Calculated properties

r²SCAN with HSE06 band edges predicts that the SiGe(100)–Pd3Sn interface (remark: this method failed its lab check) has an electron barrier of 0.71 eV and a hole barrier of 0.32 eV.
r²SCAN with hybrid band edges gives a-Ho2O3 on top of gallium nitride (remark: a learned potential made the glass; this method failed a lab check: barrier for electrons; 4f levels left out) an electron barrier of 0.883 eV.
r²SCAN+rVV10 with HSE06 band edges gives Pd(001) on Ta3N5(011) (pseudobrookite structure) an electron barrier of 0.59 eV.
r2SCAN gives Zn in place of Ga at the interface of Pt(001) on GaN(0001) (1.42×10¹⁴ per cm²) (remark: the cell has a built-in field; a lone dopant may differ; an idealized interface; this method failed its lab check on Si and Ge) an electron barrier of 1.74 eV and a hole barrier of 0.61 eV.
r²SCAN with HSE06 band edges predicts that the AlGaN2(0001)–palladium ditelluride interface (remark: this method failed its lab check) has an electron barrier of 1.00 eV and a hole barrier of 3.18 eV.
r²SCAN with hybrid band edges gives a-Nd0.9Al0.1O1.5 on top of gallium nitride (remark: a learned potential made the glass; this method failed a lab check: barrier for electrons; 4f levels left out) an electron barrier of 1.849 eV.
r²SCAN with HSE06 band edges predicts that LaS on Ge(111) (remark: this method failed its lab check) has an electron barrier of 0.32 eV and a hole barrier of 0.33 eV.
r²SCAN+rVV10 with HSE06 band edges predicts that Hf3AlN(001) [Cmcm] deposited on calcium stannate (10-14) [R-3] (remark: this method failed a lab check: a barrier's change between two metals on one substrate) has an electron barrier of 0.08 eV and a hole barrier of 4.73 eV.
r²SCAN+rVV10 with HSE06 band edges predicts that the gold(111)/aluminum fluoride (01−12) (rhombohedral trifluoride structure) interface has an electron barrier of 2.33 eV.
r²SCAN with hybrid band edges gives amorphous Y0.9La0.1O1.5 on Si3Ge (remark: a learned potential made the glass; this method failed its lab check) an electron barrier of 1.807 eV and a hole barrier of 2.84 eV.
r²SCAN+rVV10 with HSE06 band edges predicts that tin(100) [I41/amd] deposited on CuScS2(11-20) [P3m1] (remark: this method failed a lab check: a barrier's change between two metals on one substrate) has an electron barrier of 0.73 eV and a hole barrier of 1.12 eV.
r²SCAN with HSE06 band edges gives Ta2B on InAlP2(110) (remark: this method failed its lab check) an electron barrier of 0.71 eV and a hole barrier of 1.52 eV.